First-principles data

Formula & Space group & lab value & Theory & Remark & Result \\
\hline
NbNiSe$_{2}$ & Pmna & - & r2SCAN+rVV10 & - & density 6.64 g/cm³; energy above competing phases 69 meV/atom; cohesive energy 4.99 eV/atom; states at Fermi level 0.26 per eV per atom \\
HgC12F23 & P-1 & - & rev-vdW-DF2 & - & volume 13.6 Å³/atom \\
GeO2 & P-3m1 & - & r2SCAN+rVV10 & - & magnetic moment 0.00 μB/atom \\
In$_{4}$ZrS$_{8}$ & R3m & - & r2SCAN+rVV10 & - & density 4.41 g/cm³; energy above competing phases 32 meV/atom; cohesive energy 4.14 eV/atom \\
RbSbO$_{3}$ & Pn$\bar{3}$ & - & r2SCAN+rVV10 & - & density 5.55 g/cm³; energy above competing phases -57 meV/atom; cohesive energy 4.24 eV/atom \\
Ca$_{7}$GeTe$_{8}$F$_{48}$ & Imm2 & - & r2SCAN & - & formation energy -2.81 eV/atom \\
Ta$_{2}$MnAl$_{3}$(11$\bar{2}$0) surface & R$\bar{3}$m & - & r2SCAN & - & surface energy 2.17 J/m2 \\
BaY$_{2}$Zr$_{6}$N$_{9}$ & C2/m & - & r2SCAN & - & volume 13.4 Å³/atom \\
Ba3ZnO4 & R-3c & - & r2SCAN & - & volume 18.6 Å³/atom \\
Ba$_{2}$Os$_{2}$Cu$_{4}$P$_{5}$ & I4/mmm & - & PBEsol & - & formation energy -0.53 eV/atom \\
KLi$_{2}$P(001) surface & Pmmn & - & r2SCAN & - & surface energy 0.41 J/m2 \\
KMn5Ge3 & I4/mmm & - & r2SCAN & - & density 5.37 g/cm³; energy above competing phases 87 meV/atom; cohesive energy 3.29 eV/atom; states at Fermi level 0.43 per eV per atom \\
Ni$_{7}$Pd$_{2}$B$_{8}$ & C2/m & - & r2SCAN & - & volume 8.8 Å³/atom \\
cubic Sm$_{2}$O$_{3}$ & - & density = 7310 kg/m³ (cubic) & r2SCAN & - & density 7.09 g/cm³; energy above competing phases -486 meV/atom \\
Zn$_{2}$VO$_{4}$(110) surface & Imma & - & r2SCAN & - & surface energy 0.96 J/m2 \\
K$_{2}$PdHg$_{2}$(131) surface & Cmce & - & r2SCAN+rVV10 & - & surface energy 0.45 J/m2 \\
Sr2ErNbO6 & C2/m & - & HSE06 & 4f levels left out & computed band gap 4.80 eV \\
Ca3Sc2Si3O12 & Ia-3d & - & r2SCAN & - & mean surface energy of the equilibrium shape 1.86 J/m²; flatness of the equilibrium shape 1; elongation of the equilibrium shape 1; formation energy of a 5 nm particle -3.296 eV per atom \\
Na$_{3}$SbO & C2/m & - & r2SCAN+rVV10 & - & density 2.91 g/cm³; energy above competing phases 56 meV/atom; cohesive energy 2.86 eV/atom \\
RhPtAs$_{4}$ & P2$_{1}$/c & - & r2SCAN & - & magnetic moment 0.00 μB/atom \\
LaCuGeN(111) surface & P4/nmm & - & r2SCAN & on (111), nearest to La and N & energy of NH3's fragments side by side in r2SCAN -0.44 eV \\
Ta5SeS2 & P4/nmm & - & r2SCAN+D4 & - & shear modulus 47 GPa; Young's modulus 117 GPa \\
Ni$_{5}$AlP & P4/mmm & - & r2SCAN & - & volume 11.2 Å³/atom \\
InAl$_{2}$P$_{3}$ & Cmc2$_{1}$ & - & r2SCAN+rVV10 & - & density 3.30 g/cm³; energy above competing phases 3 meV/atom; cohesive energy 4.06 eV/atom \\
La$_{7}$Sc$_{8}$ThO$_{24}$(100) surface & P$\bar{1}$ & - & r2SCAN & - & work function 2.73 eV \\
Hf$_{2}$TaMoC$_{4}$ & P6$_{3}$/mmc & - & r2SCAN & - & density 12.34 g/cm³; energy above competing phases 14 meV/atom; cohesive energy 7.88 eV/atom; states at Fermi level 0.23 per eV per atom \\
K$_{2}$Ni(CN)$_{2}$ & P4$_{2}$/mnm & - & r2SCAN+rVV10 & - & magnetic moment 0.00 μB/atom \\
Cu$_{2}$(SeO$_{2}$)(SeO$_{4}$)$_{2}$(10$\bar{1}$) surface & P1 & - & r2SCAN+U+rVV10 & - & surface energy 0.19 J/m2 \\
CsNa3LiCa2Lu9O18 & Cm & - & r2SCAN & - & formation energy -3.27 eV/atom \\
Li$_{3}$Pr$_{2}$(BO$_{3}$)$_{3}$ & P2$_{1}$/c & - & r2SCAN & - & density 4.46 g/cm³; energy above competing phases 1 meV/atom \\
CrIr$_{3}$(0001) surface & P6$_{3}$/mmc & - & RPBE & - & adsorption energy of H by RPBE -0.49 eV; adsorption energy of OH by RPBE 0.05 eV; adsorption energy of H less that of OH by RPBE -0.54 eV \\
Li$_{3}$Ga$_{6}$N$_{7}$ & R$\bar{3}$m & - & the study of doping limits (r2SCAN, against HSE06's band edges) & - & p-type doping limit above the valence-band top 1.68 eV; n-type doping limit below the conduction-band bottom 1.06 eV; lower doping limit 1.06 eV \\